* amorphous SiO2 with 4.1 OH/nm², reaction O-H* + HfCl4 → O-HfCl3* + HCl at a full inhibitor layer of (dimethylamino)trimethylsilane (bound by SiMe3(NMe2) + H* → SiC3H9* + C2H7N; 2.8 per nm²), less one molecule per cell,, simulation cell cross-section 1.45 nm²: r²SCAN+rVV10 (remark: not checked against measurements; one patch of a glass that a learned potential made; the slab has a lower form) apparent activation energy relative to the separated reactants -0.22 eV, E_a from the adsorbed state 0.69 eV, E_TS(inhibited) − E_TS(uninhibited), each at its best site 0.51 eV, energy change of reaction from isolated reactants to adsorbed products -0.52 eV, reaction energy from the separated reactants to the separated products -0.03 eV